Computed values

Task: estimate the MN12-SX result for HZnOF (Pnma) (+4.5% shear strain between [100] and [010]).
Answer: calculated direct gap Eg,dir 4.588 eV

Task: estimate the DFT-r2SCAN result for RuSr₂N₂ (#139).
Answer: wavenumber of the lowest-lying optical phonon at the Brillouin zone centre (negative if imaginary) 106.4 cm^-1

Q: What does r2SCAN+D4 give for ordered Mg₀.₅Cd₀.₅Se₀.₅S₀.₅ (#25)?
A: The calculated energy gap is 1.31 eV.

Q: What does rev-vdW-DF2 give for CuNCO (#11) (remark: without LO-TO splitting)?
A: The ω_max(Γ) is 2242 cm^-1.

Q: What does DFT-r2SCAN give for AlMg₂AgO₄ (#121)?
A: The ΔHf is -2.46 eV per atom.

Task: estimate the DFT-PBEsol result for TiMoSi4 (F222).
Answer: electron-phonon coupling parameter 0.263 and electron mean free path λ (300 K) 9.375 nm

Task: estimate the DFT-r2SCAN result for ordered Cd₀.₇₅Zn₀.₂₅S₀.₂₅Te₀.₇₅ (#156).
Answer: hole conductivity effective mass (directional harmonic mean) 0.260 m0

Task: estimate the DFT-PBEsol result for K₂NaP (#225).
Answer: volume 29.0 Å3/atom